PBEsol ΔSCF on r2SCAN+rVV10 geometries run on bare amorphous InGaZnO4, surface Zn atom (bonded to 4 O; 1.6 Å below the adsorbate-free surface's top heavy atom) beside intact adsorbed SiH(NMe2)3, coverage 0.86 per nm² (remark: its lab check passed, but had no case like this; one small patch, and a learned potential made the glass; its calibration, in a metal, may not carry over; at best metastable, as a reacted form is lower; a bond of the surface opens) finished: Zn 2p3/2 BE (vs. E_vac of the adsorbate-free surface, one-point calibration to experiment) = 1027.14 eV
r2SCAN ΔSCF on r2SCAN+rVV10 geometries run on hydroxyl-covered wurtzite-type ZnO(0001) bearing 5.6 bridge-bonded OH groups per square nanometer, surface Zn atom (bonded to 4 O; 1.2 Å below the adsorbate-free surface's top heavy atom; one of 2 alike) beside the adsorbed product of the step O-H* + ZnEt2 → O-ZnEt* + C2H6, coverage = 0.92/nm2 (remark: its lab check passed, but had no case like this; the slab has an unscreened polarization field; the slab's own field lowers the top's lines by roughly 0.2 eV against the substrate's; its calibration, in a metal, may not carry over; the product may have lower forms) finished: Zn 2p3/2 BE (vs. E_vac of the adsorbate-free surface, one-point calibration to experiment) = 1024.39 eV